Calculated properties

Within r2SCAN, Nd2SmPa3O12 in Imma is found to have a formation enthalpy of -3.9 eV/atom.
rhombohedral Sc₄C₂SI in R3̄m, no. 166 was studied in r2SCAN, where its formation enthalpy equals -1.2 eV/atom.
Within r2SCAN, orthorhombic Co₇Ni₃ in Amm2, no. 38 is found to have a formation enthalpy of 0.0 eV/atom.
hexagonal Sc₈Al₅N₄ in P6₃/m, no. 176 was studied in r2SCAN, where its formation enthalpy equals -1.2 eV/atom.
CdIn10SnTe12Se6 in P1 was studied in r2SCAN+rVV10, where its formation enthalpy equals -0.5 eV/atom.
Within r2SCAN+rVV10, tetragonal Mg₂CdZn₂Te₅ in I4̄m2, no. 119 is found to have a formation enthalpy of -0.7 eV/atom.
Within r2SCAN+rVV10, Cd3Zn7Cl16 in P21/m is found to have a formation enthalpy of -1.3 eV/atom.
rhombohedral BeNiO₃ in R3̄, no. 148 was studied in r2SCAN+rVV10, where its formation enthalpy equals -1.6 eV/atom.